Computed values

WC run on Ca4AsS2Cl (space group I4/mmm) (remark: without LO-TO splitting) finished: top zone-centre optical mode = 233 cm-1
DFT (PBEsol) run on Sn3Si2 (space group R-3m), +2% biaxial strain in the (0001) plane, other dimensions held finished: electronic density of states near the Fermi level (within about 0.2 eV) = 0.051 states/eV per atom, total energy per atom referenced to zero strain = 9.131 meV/atom, average in-plane normal stress (+ tensile, − compressive) = 2.474 GPa
r2SCAN+rVV10 run on HF (space group Fm-3m), at 1.5 GPa finished: median photon energy of the optical transitions = 8.356 eV
hybrid DFT (HSE06) run on wurtzite-derived zinc silicon nitride, +1.5% [001]/[100] shear strain finished: average electron effective mass = 0.35 m₀
DFT (PBEsol) run on SrAgGa3 (space group I4mm, #107) (remark: without LO-TO splitting) finished: top zone-centre optical mode = 199 cm-1
SCAN run on MgGa2 (space group I4/mmm, #139) (remark: doubtful: it includes the strain energy of another functional's geometry) finished: formation energy per atom = -0.07 eV atom⁻¹; vs lab value: MgGa2 (phase not stated): formation enthalpy -27.72 kJ/mol (derived from measured fusion and liquid mixing enthalpies, fusion and mixing calorimetry)
DFT (r2SCAN) run on Pd3Cd (space group Pm-3m, #221) finished: electronic density of states near the Fermi level (within about 0.2 eV) = 0.978 states/eV per atom, mean Fermi speed = 3.782 10⁵ m/s, isotropic shear modulus μ (Hill approximation) = 36.75 GPa, isotropic Young's modulus in the Voigt–Reuss–Hill (VRH) scheme = 102.1 GPa, c11 = 175.7 GPa, c12 = 142.9 GPa
SevenNet-l3i5 (machine-learned potential) run on Ga2SiO (space group I-42d, #122) (remark: without LO-TO splitting) finished: top zone-centre optical mode = 288 cm-1
r2SCAN+D3(BJ) run on Zr2VS4Se2 (space group P3m1, #156), at a pressure of 2 GPa finished: magnetization M = 0.11 μ_B/atom
DFT (PBEsol) run on TaV2C2 (space group R-3m, #166) finished: formation energy per atom = -0.55 eV atom⁻¹
BEEF-vdW run on IrIn2BiO8 (space group Cmmm, #65), under biaxial strain of +0.8% in the (001) plane finished: magnetization M = 0.15 μ_B/atom
hybrid DFT (HSE06) run on TaCu2Al (space group P4/mmm, #123) (remark: doubtful) finished: electronic density of states near the Fermi level (within about 0.2 eV) = 0.403 states/eV per atom
rev-vdW-DF2 run on RbAsH4 (space group C2, #5) finished: calculated smallest direct gap = 2.041 eV
r2SCAN+D4 run on SbTeSe3 (space group P21/m), at 1.5 GPa (remark: doubtful: the cell's symmetry or starting geometry may have kept it from a lower structure) finished: R at 589 nm = 40.77 %, RI at 589 nm = 2.846, k at 589 nm = 2.105, RI at 193 nm = 1.196, k at 193 nm = 1.704
DFT (r2SCAN) run on ordered Pd2In0.5Ga2.5 (space group Cm, #8) finished: electronic density of states near the Fermi level (within about 0.2 eV) = 0.263 states/eV per atom
hybrid DFT (HSE06) run on CsSbN2 (space group Fd-3m, #227), at a pressure of 4 GPa finished: calculated E_g = 1.95 eV
DFT (r2SCAN) run on Ta3TiRh4Cu16 (space group P-43m, #215), at a pressure of 4 GPa finished: average volume per atom = 12.4 Å³/atom
SevenNet-0 (machine-learned potential) run on PtIrGeSi (space group Pm, #6) finished: bulk modulus B = 140 GPa
PET-MAD-S 1.6 (machine-learned potential) run on Ir4ZnGa3 (space group P4/mmm, #123) (remark: without LO-TO splitting) finished: top zone-centre optical mode = 263 cm-1
rVV10 run on HfWS2Se2 (space group Cm, #8) finished: electronic density of states near the Fermi level (within about 0.2 eV) = 0.555 states/eV per atom, isotropic shear modulus μ (Hill approximation) = 26.61 GPa, isotropic Young's modulus in the Voigt–Reuss–Hill (VRH) scheme = 66.01 GPa, Poisson's ratio (Voigt–Reuss–Hill average) = 0.240
r2SCAN+D3(BJ)-ATM run on ZrSnSSe3 (space group Cm, #8), under biaxial strain of +0.8% in the (100) plane finished: electronic density of states near the Fermi level (within about 0.2 eV) = 0.145 states/eV per atom, total energy per atom referenced to zero strain = 1.128 meV/atom, average in-plane normal stress (+ tensile, − compressive) = 0.891 GPa
hybrid DFT (HSE06) run on Ba2SrIn3Sn3H3 (space group R3, #146) finished: average volume per atom = 26.1 Å³/atom
WC run on MgHg2S3 (space group Cc) (remark: doubtful: it includes the strain energy of another functional's geometry) finished: formation energy per atom = -0.61 eV atom⁻¹
DFT (PBEsol) run on AgNi2InSb (space group P3m1) finished: electronic density of states near the Fermi level (within about 0.2 eV) = 0.359 states/eV per atom, isotropic shear modulus μ (Hill approximation) = 49.09 GPa, isotropic Young's modulus in the Voigt–Reuss–Hill (VRH) scheme = 129.9 GPa, c11 = 193.8 GPa, c12 = 111.1 GPa, c13 = 77.01 GPa
r2SCAN+rVV10 run on C22H10Cl4N2 (space group P-1), at 4 GPa (remark: doubtful) finished: directionally averaged hole effective mass (harmonic mean) = 1.381 m₀
DFT (r2SCAN) run on TiPdGe (space group Pnma, #62) finished: bulk modulus B = 165 GPa
DFT-LDA run on Ir4HgGa3 (space group P4/mmm, #123) finished: electronic density of states near the Fermi level (within about 0.2 eV) = 0.415 states/eV per atom
PET-OMat-S (machine-learned potential) run on Na3Cu3Zn2NiO6 (space group P31m, #157) (remark: without LO-TO splitting) finished: top zone-centre optical mode = 466 cm-1
GW (G₀W₀@HSE06) run on ordered Si0.5Ge0.5O2 (space group I-4, #82) finished: calculated smallest direct gap = 8.850 eV, median photon energy of the optical transitions = 16.29 eV
DFT-LDA run on Fe10CoPd (space group C2/m, #12), ε_[010] = +2%, uniaxial finished: calculated E_g = 0.00 eV
MACE-MPA-0 (machine-learned potential) run on ordered In2Se0.5S0.5 (space group Amm2, #38), under biaxial strain of +1% in the (001) plane finished: total energy per atom referenced to zero strain = 0.606 meV/atom, average in-plane normal stress (+ tensile, − compressive) = 0.350 GPa
SCAN run on ZnInAsSe (space group R3m, #160) finished: directionally averaged hole effective mass (harmonic mean) = 0.106 m₀